compound, space group, system, observed, functional, Hill-averaged shear modulus GH [GPa], isotropic Young's modulus in the Voigt–Reuss–Hill (VRH) scheme [GPa], second-order elastic constant C11 [GPa], second-order elastic constant C12 [GPa], second-order elastic constant C13 [GPa]
4H-ZnS, P63mc, started as P63mc (form 1), "ZnS (cubic, F-43m): shear modulus 33 GPa (293 K, polycrystal average from single-crystal data); ZnS (phase not stated): Young's modulus 74.5 GPa (FLIR grade)", DFT-PBEsol, 33.64, 90.67, 142.8, 82.66, 67.68